Computed values

Compound	Case	Theory	Remark	Calculated Mo d in-gap level position (majority spin, mean) relative to the valence band maximum [eV]	Calculated E_min(Mo d, majority spin, gap) − E_VBM [eV]	Calculated top of the majority-spin-channel Mo d defect band in the gap, referenced to the VBM [eV]	Filling of the majority-spin Mo d level in the gap [%]	Mo character of the majority spin in-gap Mo d level [%]
molybdenum-doped P6₃mc ZnO with 1.39% substitution on the zinc sublattice (5.9×10²⁰ dopant atoms/cm³)	periodic dopant array, charge state q = 0, cell fixed to the undoped r2SCAN lattice, local symmetry 3m, no SOC	LAK on r2SCAN geometries	not checked against measurements	0.67	0.66	0.67	100	68